Computed values

crystal  symmetry  case  method  remark  result  measured
non-crystalline HfSiO4  -  one Ne atom, closest guest–host pair Ne···O at 2.47 Å, in one cell's bottleneck, bounded by a ring of 2 Hf, 3 Si and 5 O and centred 2.26 Å from the nearest atom of the glass without the guest  rev-vdW-DF2 on r²SCAN+rVV10 geometries  not checked against measurements; a learned potential made the glass; the top is approximate, as no saddle converged  percolation barrier for permeation through the glass, measured from the free gas 0.60 eV; migration barrier from the lowest-energy site to the highest saddle point on the most favorable path through the glass 0.72 eV  -
Ca-Si co-doped wurtzite AlN with 8.33% Ca and 8.33% Si on the cation sites  -  (0001) film, biaxial strain ε = 0%, one quasi-random cation arrangement in an Al40Ca4Si4N48 cell  r²SCAN+rVV10  -  effective coordination number of Al 3.9; mean bond length at Al sites 1.892 angstrom; effective coordination number of Ca 4.0; mean bond length at Ca sites 2.220 angstrom; effective coordination number of Si 3.9; mean bond length at Si sites 1.786 angstrom  -
LiF (100) surface  -  reaction Li* + F* + Zn(C2H5)2(g) → Li(C2H5)* + ZnF(C2H5)(g) at a top Li atom (originally bonded to 5 F), in-plane supercell area: 1.18 nm2  ωB97M-V//r²SCAN+rVV10  not checked against measurements  ΔE_uptake of the ligand 2.52 eV  -
a free-standing (011) film of 8 cation layers cut from monoclinic (P21/c) Hf0.5Zr0.5O2  -  Hf and Zr in alternate planes, at +1.5% biaxial strain, bare  r²SCAN+rVV10  not checked against measurements  average Bader charge per cation in cation layer 1 from the higher-E_vac surface 2.59 e; average Bader charge per cation in cation layer 2 from the higher-E_vac surface 2.66 e; average Bader charge per cation in cation layer 3 from the higher-E_vac surface 2.67 e; average Bader charge per cation in cation layer 4 from the higher-E_vac surface 2.67 e; average Bader charge per cation in cation layer 5 from the higher-E_vac surface 2.67 e; average Bader charge per cation in cation layer 6 from the higher-E_vac surface 2.67 e  -
Zn segregated at the Σ5 (210)[001] symmetric tilt grain boundary in fcc Ir  -  one impurity atom per 0.83 nm²  DFT (r2SCAN)  only its sign was checked against measurements; the fracture surfaces are metastable  Rice-Wang change in work of separation per solute atom, solute at its most stable site on either fracture surface (negative if embrittling) -1.19 eV; segregation-induced change in ideal work of fracture per unit area, solute at its most stable site on either fracture surface -0.23 J/m2  -
O + P system (two neutral atoms in free space)  -  lowest electronic state found, interaction energy divided by the bare nuclear Coulomb repulsion  scalar-relativistic r²SCAN  not checked against measurements  screening function at r = 0.8 Å 0.0316; screening function at r = 0.9 Å 0.0179; screening function at r = 1 Å 0.00858; screening function at r = 1.1 Å 0.00249; screening function at r = 1.2 Å -0.00135; screening function at r = 1.3 Å -0.00363  -
H-covered GaN(0001) surface  -  reaction GaH(g) + H* → GaH2* (insertion in a surface bond) at a surface Ga atom, H on 3 of every 4 surface atoms, 1.05 nm² slab cell  r²SCAN+rVV10  -  ZPE shift of the forward reaction barrier, from the adsorbed state -0.04 eV; ZPE(TS) − ZPE(separated reactants) 0.07 eV; ZPE correction to the adsorption energy of the unreacted adsorbed state 0.10 eV; change in the product's energy relative to the separated reactants on including ZPE 0.11 eV  -
a-Al2O3 with a surface OH coverage of 7.2 per nm²  -  reaction Ru(tmm)(CO)3 → Ru(tmm)(CO)2* + CO (Ru(tmm)(CO)3 = tricarbonyl(trimethylenemethane)ruthenium) at a full inhibitor layer of aniline (bound by aniline + OH* → C6H6N* + H2O; 4.5 per nm²), less one molecule per cell,, surface cell area 1.11 nm², p = 10 Pa  transition-state theory on optB88-vdW//r²SCAN+rVV10  not checked against measurements; from a constrained structure, not a true saddle; one patch of a glass that a learned potential made; the slab has a lower form; with estimated vibrations  log10[k(250 °C)/s⁻¹] for the adsorbed precursor state reacting -19.6  -
hydroxylated rutile SnO2(110), with 4.7 terminal OH and 4.7 bridging OH per nm², after replacing 9.3 OH per nm² by F  -  reaction OH(surface) + HF(g) → F(surface) + H2O(g), in-plane supercell area: 1.29 nm2  rev-vdW-DF2//r²SCAN+rVV10  not checked against measurements; sensitive to the slab's thickness  mean reaction energy between zero coverage and this coverage 0.04 eV; mean differential reaction energy over the coverage step from 7.0 per nm² to this coverage 0.29 eV  -
Si3N4/Si(001) interface with a nearby nitrogen vacancy  -  2.3 Å deep in amorphous Si3N4 measured from interface 2, site bonded to 3 Si atoms, Fermi level at the VBM of Si, N2 molecules as reservoir  HISS  one site in one model; includes a wider rearrangement of the stack; not checked against measurements  E_form(q = +1) 3.00 eV  -
atomic O adsorbed on fluorinated wurtzite ZnO(0001), with 5.6 bridging F per nm²  -  0.92/nm² coverage  RPBE-D3//r²SCAN+rVV10  not checked against measurements; the slab has an unscreened polarization field; a bond of the surface opens  adsorption energy (negative if bound) -1.79 eV; ΔE_ads relative to ½ O2(g) 1.10 eV  -
bare copper(111)  -  tetrakis(dimethylamido)hafnium adsorbed on a full inhibitor layer of benzenethiol (bound by PhSH → C6H5S* + ½ H2; 5.4 per nm²), less one molecule per cell,, 1.48 nm² periodic slab model  r²SCAN+rVV10  not checked against measurements  molecular ΔE_ads (negative for binding) -0.67 eV  -
NiSi  Pnma  (201) surface, outer planes as cut: Si/Ni/Ni/Si at depths of 0.0/0.1/0.9/1.0 Å, axes: 5.2 × 3.4 × 5.6 Å  r²SCAN+rVV10//rev-vdW-DF2  not checked against measurements  WF 5.04 eV  NiSi (Pnma): work function = 4.84 eV
hydrogenated a-SiC containing 42 atom % H (Si40C44H60 supercell)  -  reaction Si-CH3 + H2 → Si-H + CH4 of one molecule with one Si-CH3 bond, one representative site: d(Si–C) = 1.86 Å, attacked Si neighbors 4 C, leaving C neighbors 3 H + 1 Si, ∠Si–C–X = 107°, 113°, 114° from this bond  transition-state theory on r²SCAN+rVV10  not checked against measurements; the glass is a bond-switching model; other bonds change too; may be several orders of magnitude too high; no tunnelling or back reaction  log10 of the rate constant in s⁻¹ from the pre-reaction complex at 25 °C -38.0; log10 of the reaction rate per bond in s⁻¹ at 25 °C, in equilibrium with the gas at 1 bar -43.3  -
zinc blende GaSb  F-43m, #216  substitutional P impurity at the Ga site, under the most favourable growth conditions for the dopant, Δμ_P = -0.61 eV and Δμ_Ga = -0.42 eV relative to the elemental phases  r²SCAN+rVV10 with HSE06 band edges  an unsure finite-size correction; not checked against measurements  formation energy at the VBM for charge state +2 1.73 eV; formation energy at the VBM for charge state +1 1.89 eV; formation energy at the VBM for charge state 0 2.40 eV; formation energy at the VBM for charge state -1 3.50 eV; formation energy at the VBM for charge state -2 4.51 eV; formation energy with the Fermi level at midgap 2.33 eV  -
C + Zr system (two neutral atoms in free space)  -  pair energy minus the sum of the isolated-atom energies, lowest state found  scalar-relativistic LDA  not checked against measurements  interaction potential at an internuclear distance of 1.5 Å -5.294 eV  -
PtAl2  Fm-3m, #225  cleavage along the (100) plane, fluorite, interlayer spacing at the cut 1.47 Å, complementary Pt and Al terminations  DFT (r2SCAN)  not checked against measurements  ideal work of separation to form two surfaces relaxed with (1×1) periodicity 3.73 J/m2; unrelaxed cleavage energy (total for both faces) 3.93 J/m2; critical cleavage stress σ_c for rigid separation 23.0 GPa; critical opening δ_c at peak cohesive stress 0.7 angstrom; unrelaxed cleavage energy per broken bond 0.71 eV  -
the reaction cyclo[C(CHC)CCHCHCH]* → cyclo[C(CHC)CCCHCH]* + H* on Al-terminated RuAl(100)  -  -  rev-vdW-DF2  -  C-H bond length in the transition state (breaking bond) 1.56 angstrom; transition-state imaginary-mode wavenumber with immobile slab atoms, sign dropped 1378 cm⁻¹; Bader charge on the adsorbate in the transition state (net) -3.44 e; change in forward activation energy on including zero-point energy -0.19 eV  -
Mo  Im-3m, #229  foreign Si atom on the (110) crystal face, unreconstructed vicinal (5 4 -1) surface, steps along [1-11], terrace width 11.5 Å, one Si per 8.1 Å of step length, Si adatom at a terrace site  DFT (PBEsol)  converged only to about 0.04 eV  work function change relative to the clean surface 0.05 eV  -
vapor-phase conversion of MoCl4 into Mo(NH2)2Cl4 via N2H4 oxidative addition  -  -  PW6B95-D3(BJ)//ωB97X-D3(BJ)  the same calculation in ωB97M-V missed its lab check on activation energies; DFT didn't confirm the whole path; spin-contaminated  enthalpy of the singlet transition state for step 1 of 2 relative to the separated reactants at 298 K -36.7 kJ mol⁻¹  -
Pca2_1 ZrO2 (110) slab in vacuum (8 cation layers)  -  polar axis ∥ c, surface O-to-F exchange (2 F per O) at a coverage of 1 exchanged O per 37 Å² on each face  r²SCAN+rVV10  not checked against measurements  surface energy γ (mean of both faces, relative to the crystal and free HF and H2O at 0 K) 0.51 J/m2; energy with respect to the bulk monoclinic (P21/c) phase and isolated HF and H2O molecules at 0 K 183.1 meV per cation; energy of the uncleaved crystal above the bulk monoclinic phase (space group P21/c) 34.8 meV per cation; reaction energy relative to the bare film per O replaced by 2 F, consuming HF and releasing H2O (negative if favorable) -3.186 eV; abs. face-to-face vacuum-level offset 0.00 eV; change in ionization potential relative to the bare film (from the bulk VBM, averaged over both surfaces) 2.11 eV  -
a-In–Ga–Zn–O with cation ratio In:Ga:Zn = 1:2:1  -  O vacancy (charge +1; the missing O was bonded to 3 Ga; nearest metals Ga at 1.8 Å, Ga at 1.8 Å, Ga at 2.4 Å, Ga at 3.3 Å and Zn at 3.4 Å)  LAK on r²SCAN geometries  not checked against measurements; a learned potential made the glass; this form is never the stable one in HSE06  standard deviation of the complete electron paramagnetic resonance line shape from hyperfine coupling to indium, gallium and hydrogen nuclei 51.7 mT; rms width of the whole ESR spectrum from In, Ga and H hyperfine coupling with the dominant nucleus omitted 18.9 mT; spin participation ratio (as a fraction of a cell of about 170 atoms) 0.046  -
intact Al–O bond near the amorphous Al2O3/amorphous In3GaZn2O8 interface  -  0.0 Å into the amorphous Al2O3 from interface 1, total charge 0, reaction: among the atoms of Al-O + HF, a step that breaks Zn-O, Zn-O, O-H, O-Al and Al-O and forms Ga-O, Zn-O, Zn-O, Zn-O, O-H and Al-O  HISS + transition-state theory with a kT/h prefactor  one path at one site in one model; a more direct path may be much lower; may include a change elsewhere in the stack; not checked against measurements  log10 of the ZPE-corrected forward rate constant in s⁻¹ at 125 °C 6.7; log10 of the ZPE-corrected forward rate constant in s⁻¹ at 400 °C 9.4; log10(k_rev/s⁻¹) with zero-point energy correction at 125 °C 4.0; log10(k_rev/s⁻¹) with zero-point energy correction at 400 °C 7.9  -
dissociative ionization of gaseous SiOClBr into SiClBr + O⁺ + 2 e⁻ by electron impact  -  -  CCSD(T)//ωB97X-D3(BJ)  not checked against measurements  minimum energy thermochemically required for the reaction at 0 K 18.97 eV  -
reaction Ru(hfac)2(CO)2* → Ru(CF3C(O)CC(CF3)O)(hfac)(CO)2* + H* on Ru(0001)  -  hfac: hexafluoroacetylacetonate  optB88-vdW//rev-vdW-DF2  the same calculation in rev-vdW-DF2 missed its lab check  forward activation barrier from the adsorbed reactant 1.27 eV; apparent activation barrier, referenced to the gas-phase reactant -2.21 eV  -
gaseous RuF3  -  name: ruthenium trifluoride  binary-encounter-Bethe (BEB) theory on Hartree-Fock orbitals with an ωB97M-V threshold  not checked against measurements; Hartree-Fock's electronic state may differ from DFT's  σ_ion (total, electron impact, 12 eV) 0.0232 Å²; σ_ion (total, electron impact, 15 eV) 0.112 Å²; σ_ion (total, electron impact, 20 eV) 0.868 Å²; σ_ion (total, electron impact, 30 eV) 2.99 Å²; σ_ion (total, electron impact, 50 eV) 5.27 Å²; σ_ion (total, electron impact, 70 eV) 6.26 Å²  -
substitutional Zn on the Sn site in freestanding 1T-SnSe2 monolayer  -  -  dielectric-dependent range-separated hybrid r²SCAN  such values missed their lab check  (0/2−) charge transition level above the VBM 1.85 eV; (0/2−) charge transition level below the CBM 0.51 eV; (0/-2) charge transition level relative to the vacuum level -5.20 eV  -
gas-phase dissociative ionization e⁻ + AlMe(SiMe3) → AlMe + SiMe3⁺ + 2 e⁻  -  -  B2GP-PLYP-D3(BJ)//ωB97X-D3(BJ)  not checked against measurements  minimum energy thermochemically required for the reaction at 0 K 7.59 eV  -
CoSi2(111) (bare, Si-Co-Si termination)  -  surface Si atom (bonded to 3 Co and 2 Si, and to N of the adsorbate; 0.1 Å above the adsorbate-free surface's top heavy atom; one of 3 alike) beside intact adsorbed Hf(NEtMe)4, adsorption density 0.91 nm⁻²  PBEsol ΔSCF on r²SCAN+rVV10 geometries  its lab check passed, but had no case like this  Si 2p3/2 XPS peak position on a Fermi-referenced binding-energy scale calibrated with one measured line 99.55 eV; silicon 2p3/2 core-electron binding energy shift (ΔCEBE) from the same level in the substrate -0.02 eV  -
O-transfer step from adsorbed CF3C(O)2CC(CF3)O to the Rh(211) surface, CF3C(O)2CC(CF3)O* → CF3C(O)CC(CF3)O* + O*  -  -  RPBE//rev-vdW-DF2  -  forward activation barrier from the adsorbed reactant 0.29 eV  -
an extra Al atom in amorphous SiOₓ with x = 1.5  -  charge +1, mean over cells  DFT (r2SCAN)  the glass is a bond-switching model  total magnetic moment at the transition state of migration 0 Bohr magnetons; distance between Al and the closest neighboring atom in the activated state of migration 1.79 angstrom; deformation energy of the glass at the diffusion transition state 3.08 eV  -
a-In–Ga–Zn–O with cation ratio In:Ga:Zn = 1:1:2  -  O atom (bonded to 1 Ga and 2 Zn; 3.35 Å from the defect) at interstitial H (charge -1; as H on metal; nearest metals Zn at 1.5 Å, In at 2.0 Å, In at 3.3 Å, Zn at 3.6 Å and In at 3.7 Å)  DFT (r2SCAN)  not checked against measurements; a learned potential made the glass; usually not the lowest form at this charge; includes a lasting rearrangement of the glass; without the cell's charged background, about 0.2 eV higher per unit of positive charge; with the core hole its sign may differ  ΔE_B(O 1s, initial state) with respect to the pristine-film O average -0.59 eV; defect-induced initial-state shift in the O 1s binding energy of the same atom 0.09 eV  -